Calculated properties

r²SCAN gives titanium bismuth sulfide (TiBiS2) (space group P-6m2, no. 187) a N(E) within ~0.2 eV of EF of 0.289 states/eV per atom, an average electron speed at the Fermi level of 7.213 10⁵ m/s, a spin polarization near the Fermi level of 4.07 % and a maximum spin magnetic moment on a single atom of 0.681 μB.

MACE-MPA-0+D3(BJ) (machine-learned potential) gives Sr4PBiO (space group I4mm, no. 107) a lowest zone-center optical phonon frequency (negative if imaginary) of 52.17 cm-1.